Within PET-OMat-S (machine-learned potential), Hf4N3 in I4/mmm (-1.5% uniaxial strain along [001]) is found to have an energy difference ΔE with respect to the unstrained lattice of 3.425 meV per atom and a stress along the uniaxial loading direction (positive for tension) of -5.539 GPa.
Within PET-OMat-S (machine-learned potential), CdBiS2Cl in Pnma (-3% biaxial strain in the (100) plane) is found to have an energy difference ΔE with respect to the unstrained lattice of 7.175 meV per atom and an average in-plane stress (tensile positive) of -1.648 GPa.
Within EAM (force field), Cu3Al in P4/mmm (-4.5% uniaxial strain along [001], other dimensions held) is found to have an energy difference ΔE with respect to the unstrained lattice of 15.87 meV per atom and a stress along the uniaxial loading direction (positive for tension) of -10.06 GPa.
Within PET-OMAD-S (machine-learned potential), ordered GaP0.4As0.6 in R3m (-1.5% (0001) biaxial strain) is found to have an energy difference ΔE with respect to the unstrained lattice of 5.022 meV per atom and an average in-plane stress (tensile positive) of -2.525 GPa.
ordered Sn0.25Si0.25Ge0.5 in P3m1 (+2% (0001) biaxial strain) was studied in GFN1-xTB (tight binding), where its energy difference ΔE with respect to the unstrained lattice equals 7.486 meV per atom and its average in-plane stress (tensile positive) equals 2.296 GPa.
Within PET-OMat-S (machine-learned potential), ordered Ca0.5Sr0.5TiO3 in Amm2 (-2% (001) biaxial strain) is found to have an energy difference ΔE with respect to the unstrained lattice of 10.26 meV per atom and an average in-plane stress (tensile positive) of -6.920 GPa.
Within PBE+D3(BJ), ordered WS1.75Se0.25 in P3m1 (uniaxial strain ε = +2.4% along [1-100]) is found to have an energy difference ΔE with respect to the unstrained lattice of 6.853 meV per atom and a stress along the uniaxial loading direction (positive for tension) of 5.264 GPa.
Within PET-OMAD-S (machine-learned potential), NbRu2Al in P4/mmm (+4.5% shear strain between [110] and [001]) is found to have an energy difference ΔE with respect to the unstrained lattice of 9.605 meV per atom and a τ_shear of 4.779 GPa.
Within GFN1-xTB (tight binding), Al3Ga2In2P7 in I-4m2 (uniaxial strain ε = -3% along [001]) is found to have an energy difference ΔE with respect to the unstrained lattice of 3.626 meV per atom and a stress along the uniaxial loading direction (positive for tension) of -1.641 GPa.
Ga6AlN3As4 in R3m (-1% biaxial strain in the (0001) plane) was studied in PBE+D3(BJ), where its energy difference ΔE with respect to the unstrained lattice equals 1.906 meV per atom and its average in-plane stress (tensile positive) equals -1.757 GPa.
Sn3Ge5 in Cm (+6.75% shear strain between [010] and [100]) was studied in GFN1-xTB (tight binding), where its energy difference ΔE with respect to the unstrained lattice equals 0.200 meV per atom and its τ_shear equals 1.677 GPa.
Ni2CuSn in Ama2 (-1.2% biaxial strain in the (001) plane) was studied in PET-MAD-S 1.6 (machine-learned potential), where its energy difference ΔE with respect to the unstrained lattice equals 2.957 meV per atom and its average in-plane stress (tensile positive) equals -2.996 GPa.
ordered Si0.5Ge0.5 in P3m1 (+2.4% (0001) biaxial strain) was studied in DFT-LDA, where its energy difference ΔE with respect to the unstrained lattice equals 13.94 meV per atom and its average in-plane stress (tensile positive) equals 4.465 GPa.
Within Stillinger-Weber (force field), CdZn4S5 in R3m (-1.2% biaxial strain in the (10-10) plane) is found to have an energy difference ΔE with respect to the unstrained lattice of 2.461 meV per atom and an average in-plane stress (tensile positive) of -1.618 GPa.
Within DFT (PBEsol), ScLuO3 in P3m1 (-2% uniaxial strain along [1-100]) is found to have an energy difference ΔE with respect to the unstrained lattice of 0.415 meV per atom and a stress along the uniaxial loading direction (positive for tension) of -0.843 GPa.
ZnCd2S2Se in P3m1 (shear strain of +6.75% between the [0001] and [1-100] directions) was studied in Stillinger-Weber (force field), where its energy difference ΔE with respect to the unstrained lattice equals 11.80 meV per atom and its τ_shear equals 2.308 GPa.
Within MACE-MPA-0 (machine-learned potential), CdNiPt2 in C2/m (+1% (010) biaxial strain) is found to have an energy difference ΔE with respect to the unstrained lattice of 2.390 meV per atom and an average in-plane stress (tensile positive) of 2.480 GPa.
Within DFT-LDA, orthorhombic InS in Pnnm (shear strain of +4.5% between the [100] and [001] directions) is found to have an energy difference ΔE with respect to the unstrained lattice of 1.877 meV per atom and a τ_shear of 0.654 GPa.
Within GFN1-xTB (tight binding), ordered In0.5Al0.5P in P-4m2 (uniaxial strain ε = -3% along [001]) is found to have an energy difference ΔE with respect to the unstrained lattice of 3.179 meV per atom and a stress along the uniaxial loading direction (positive for tension) of -1.361 GPa.
Zr3GeO8 in I-42m (uniaxial strain ε = +2% along [110]) was studied in rigid-ion Morse (force field), where its energy difference ΔE with respect to the unstrained lattice equals 2.525 meV per atom and its stress along the uniaxial loading direction (positive for tension) equals 3.651 GPa.
Within GFN1-xTB (tight binding), ordered WS1.25Se0.75 in Pm (-0.5% (001) biaxial strain) is found to have an energy difference ΔE with respect to the unstrained lattice of 0.613 meV per atom and an average in-plane stress (tensile positive) of -1.133 GPa.
HfN in F-43m (+2% biaxial strain in the (110) plane) was studied in PET-MAD-S 1.6 (machine-learned potential), where its energy difference ΔE with respect to the unstrained lattice equals 11.30 meV per atom and its average in-plane stress (tensile positive) equals 5.957 GPa.
Within GFN1-xTB (tight binding), V4ZrN5 in Immm (uniaxial strain ε = -1.2% along [100]) (remark: doubtful: it relaxed to a cell whose proportions differ from the given one's by over 8%) is found to have an energy difference ΔE with respect to the unstrained lattice of 1.324 meV per atom and a stress along the uniaxial loading direction (positive for tension) of -3.591 GPa.
Sn2GePb5 in P3m1 (uniaxial strain ε = +1.5% along [0001]) was studied in PET-OMat-S (machine-learned potential), where its energy difference ΔE with respect to the unstrained lattice equals 1.190 meV per atom and its stress along the uniaxial loading direction (positive for tension) equals 0.640 GPa.
Within CHGNet 0.3.0 (machine-learned potential), rhombohedral BiFeO3 in R3c (-1% uniaxial strain along [1-100]) is found to have an energy difference ΔE with respect to the unstrained lattice of 0.426 meV per atom and a stress along the uniaxial loading direction (positive for tension) of -1.139 GPa.
Within DFT (PBE), an ultrathin sheet of ScSbSeTe2 (uniaxial strain εxx = -1%, x ∥ shortest lattice vector) is found to have an energy difference ΔE with respect to the unstrained lattice of 0.608 meV per atom and a uniaxial stress as force per unit width (positive for tension) of -0.624 N/m.
MgTlH3 in Pm-3m (+1% biaxial strain in the (110) plane) was studied in DFT (PBE), where its energy difference ΔE with respect to the unstrained lattice equals 0.600 meV per atom and its average in-plane stress (tensile positive) equals 0.883 GPa.
GeSi2O6 in C2 (uniaxial strain ε = -2.4% along [001]) was studied in DFT (PBE), where its energy difference ΔE with respect to the unstrained lattice equals 2.330 meV per atom and its stress along the uniaxial loading direction (positive for tension) equals -2.071 GPa.
Al2ZnO4 spinel in Fd-3m (uniaxial strain ε = -2.4% along [001]) was studied in DFT (PBE), where its energy difference ΔE with respect to the unstrained lattice equals 3.173 meV per atom and its stress along the uniaxial loading direction (positive for tension) equals -4.084 GPa.
MoTi3N2 in Imm2 (-3% biaxial strain in (100), no Poisson relaxation) was studied in r2SCAN meta-GGA, where its energy difference ΔE with respect to the unstrained lattice equals 30.12 meV per atom and its average in-plane stress (tensile positive) equals -13.67 GPa.
Within r2SCAN+D3(BJ), Bi2Sb4Te9 in P-3m1 (-3% (0001) biaxial strain) is found to have an energy difference ΔE with respect to the unstrained lattice of 14.74 meV per atom and an average in-plane stress (tensile positive) of -2.430 GPa.
Within EAM (force field), FeCoPdNi in Pmmm (-1% uniaxial strain along [100]) is found to have an energy difference ΔE with respect to the unstrained lattice of 0.273 meV per atom and a stress along the uniaxial loading direction (positive for tension) of -0.695 GPa.